DFT results

Within DFT (r2SCAN), interstitial B at the (110) twin boundary in MnP-type NiSi (most stable site, one solute atom per 0.68 nm²) is found to have a shortest B-Si distance from the solute of 1.95 Å, a shortest B-Ni distance from the solute of 1.98 Å, a Bader charge of the B solute of -1.45 e and a Voronoi volume of the B solute of 8.6 Å³.
polar orthorhombic (Pca21) HfO2 with Mg on 3.12% of the cation sites and compensating vacancies on 1.56% of the O sites (clamped to the polar phase's (001) plane at 0% biaxial strain, in its own lowest orientation, one quasi-random Hf31MgO63 cell) was studied in DFT (r2SCAN) (remark: not checked against measurements), where its calculated band gap (counting any defect levels) equals 4.28 eV.
Within DFT (r2SCAN), Zr-Si divacancy in Zr2Si (I4/mcm) (remark: not checked against measurements; its lowest form is 2 × Si vacancy plus Si on Zr's site; uses lower magnetic states in which it wasn't relaxed) is found to have a binding energy (positive if they attract) (Si vacancy and Zr vacancy) of 0.54 eV.
Within DFT (r2SCAN), an O vacancy holding one H in amorphous In-Ga-Zn oxide (In:Ga:Zn = 2:1:3) (charge -1, with H bonded to In at 1.88 Å, In at 2.20 Å, and 2.76 Å from the nearest O) (remark: a learned potential made the glass; this method's wavenumbers just missed their lab check) is found to have a highest harmonic wavenumber of H of 1252 cm-1 and a Bader charge of H of -0.47 e.